DFT results

PBE gives PdPtFe (space group P3m1, trigonal) (at the lattice parameters of FePtNi) an average nearest-neighbor distance of 2.545 Å and a ⟨d⟩ from the Pd site to its 12 NNs of 2.664 Å.

PET-OMat-S (machine-learned potential) gives WAs₂ (space group C2/m, monoclinic) a cell volume per atom of 17.4 Å3/atom.

PBE predicts that MnMgO₂ (space group Cm, monoclinic) (remark: not the ground state; without LO-TO splitting) has a highest phonon wavenumber at q = 0 (without LO–TO splitting) of 533 1/cm.

LDA predicts that a two-dimensional crystal of ordered W₀.₅Mo₀.₅Te₂ has an a-axis lattice constant of 3.475 Å, a b-axis lattice constant of 6.019 Å, an average nearest-neighbor distance of 2.696 Å and a separation of the outermost nuclei along the surface normal of 3.607 Å.